The (010) surface of CaYO2Cl [C2/m] (3.9 Å film) was studied in DFT (LDA) (remark: doubtful: it includes the strain energy of another functional's geometry), where its surface energy equals 0.9 J/m². a (110)-oriented Zn2OS surface [I-42d, no. 122] (t_film = 5.2 Å) was studied in r2SCAN+rVV10, where its surface energy equals 0.9 J/m².